With DFT (r2SCAN), we obtain for AuCuRb2IBr5 [#42] a volume of 33.0 Å³/atom.
Calculations on the point defect Sn_Ga (12-fold site) in Ga2Ir [#189] (1/18 substitution) with MACE-MPA-0 (machine-learned potential) yield a substitution energy of 0.91 eV.
Calculations on a sheet of Bi2In2Sb2Te9 with hybrid DFT (HSE06) yield a theoretical widest gap near the Fermi level of 0.701 eV and a theoretical gap between filled and empty levels of 0.701 eV.
With DFT (LDA), we obtain for the (11-20) surface of Cd4ZnS4Se [R3m] (8.2 Å film) an ionization potential of 6.03 eV.
With AM05, we obtain for the neutral point defect Zn_Te (site 1 of 2) in Zn4S2SeTe [#156] (48-atom simulation cell, with respect to the elemental phases) (remark: doubtful: it includes the strain energy of another functional's geometry) a formation energy of 2.75 eV.
Calculations on the neutral point defect Ca_Mg (site 1 of 2) in YMg4Ca5 [#123] (40-atom host supercell) with hybrid DFT (HSE06) yield a density of states within about 0.4 eV of the Fermi level of 0.877 states/eV per atom.
With PET-OMAD-S (machine-learned potential), we obtain for a neutral Al-on-Au antisite (5-fold site) in SrAu2Al2 [P4/nmm] (40-atom cell, from the pure elements) a formation energy of 1.25 eV.
Calculations on the point defect Ag_Rh in Ga4RhIr2 [#139] (1/4 substitution) with BEEF-vdW (remark: doubtful: it includes the strain energy of another functional's geometry) yield a substitution energy of 1.91 eV.
With r²SCAN+rVV10, we obtain for the point defect S_O (site 1 of 3) in SiO2 [#40] (1/32 substitution) a theoretical widest gap near the Fermi level of 5.327 eV and a theoretical gap between filled and empty levels of 5.327 eV. As measured, undoped SiO2 (amorphous, fused silica) has a band gap of 9.0 eV (298 K).
With hybrid DFT (HSE06), we obtain for the (10-10) face of Mo3Ti3Ge2Si [#189] (film thickness 6.0 Å) a work function of 4.11 eV.
Calculations on the neutral point defect v_Al (site 1 of 2) in ordered Sc0.2Al0.8N [#119] (50-atom host supercell) with DFT-PBEsol yield a net spin moment of the cell of 3 μB and a largest spin moment on one atom of 0.548 μB.
With hybrid DFT (HSE06), we obtain for the (100) face of YB2C [#55] (film thickness 13.4 Å) a theoretical band gap of 0.00 eV.
Calculations on a neutral H interstitial in UNi5 [F-43m] (24-atom cell) with DFT (r2SCAN) yield a largest shift of a host atom of 0.219 Å.
With DFT-PBEsol, we obtain for Al2InP2Sb [#119] a hole mass (harmonic mean over directions) of 0.207 m_e, a shear modulus (Hill average) of 34.75 GPa, a Young's modulus (Hill average) of 88.92 GPa, an elastic constant C11 of 121.7 GPa and an elastic constant C12 of 28.95 GPa.
Calculations on a neutral H interstitial in Sb6Se4Te5 [P-1] (30-atom cell, from the pure elements) with MS-PBEl (remark: doubtful: it includes the strain energy of another functional's geometry) yield a formation energy of 1.05 eV.
Calculations on Ni3PdMn [#5] with PBEsol+DMFT yield a largest lasting moment of a d shell in the paramagnet of 3.638 μB and a largest instantaneous moment of a d shell of 3.778 μB.
Calculations on Al2CoTi [#123] with DFT-PBEsol yield a density of states within about 0.4 eV of the Fermi level of 0.753 states/eV per atom.
With DFT-PBEsol, we obtain for the point defect C_N in HfZnN2 [#122] (1/16 substitution) a net spin moment of the cell of 1 μB and a largest spin moment on one atom of 0.358 μB.
Calculations on AlPt8 [#139] with MEAM (force field) (remark: without LO-TO splitting) yield a highest zone-center phonon of 310 cm-1.
Calculations on the point defect Zn_V in palmierite-type V2Sr3O8 (1/4 substitution) with DFT (r2SCAN) (remark: doubtful: the cell's symmetry or starting geometry may have kept it from a lower structure) yield a mean distance from the doped site to its 4 nearest neighbours of 1.835 Å.
Calculations on the (100) face of zircon-type VGdO4 (film thickness 3.6 Å) with PBEsol+SOC yield an ionization potential of 7.00 eV.
Calculations on a two-dimensional crystal of SnPd5Te2 [#139] (2 monolayers) with HSE06+D3(BJ) yield a theoretical band gap of 0.00 eV.
Calculations on HfTi2Ga2 [P4/mbm] with WC (remark: doubtful: it includes the strain energy of another functional's geometry) yield a formation energy of -0.45 eV/atom.
With HSE06+D3, we obtain for a two-dimensional crystal of Sb2SeTe2 [#11] (1-layer slab) an electron affinity of 4.25 eV.
Calculations on the point defect Pd_Ag (14-fold site) in Cu4Ag8La [#12] (1/16 substitution) with DFT (r2SCAN) yield a lattice constant a of 10.51 Å, a lattice constant b of 9.195 Å, a lattice constant c of 5.197 Å, a mean distance from the doped site to its 14 nearest neighbours of 2.957 Å and a change in volume per atom of -0.670 %.
With DFT (r2SCAN), we obtain for the (110) face of Ti4HfC2N3 [#107] (film thickness 4.3 Å) a mean distance to the nearest neighbour of 2.077 Å, a distance between the film's outermost nuclei of 2.290 Å and a shortest distance between two atoms of 2.032 Å.
With DFT (r2SCAN), we obtain for the (110) surface of Cs4KAu5 [P4/mmm] (11.7 Å film) a theoretical band gap of 1.15 eV.
Calculations on Sb substituting for Sn (6-fold site) in Sn3As2Se6 [P-3] (1 in 9) with MS-PBEl (remark: doubtful: it includes the strain energy of another functional's geometry) yield a substitution energy of 1.15 eV.
With DFT (r2SCAN), we obtain for the (101) face of tetragonal HfO2 (film thickness 5.8 Å) a surface energy of 1.28 J/m2.
Calculations on the (110) face of Al2NiTa [#123] (film thickness 10.0 Å) with TASK yield a work function of 4.15 eV.
Calculations on In2Cu2AgNi [#156] with SCAN+rVV10 yield a density of states within about 0.4 eV of the Fermi level of 0.337 states/eV per atom.
With r²SCAN+SOC, we obtain for Bi2AuPd3Sb6 [#148] a density of states within about 0.4 eV of the Fermi level of 0.384 states/eV per atom.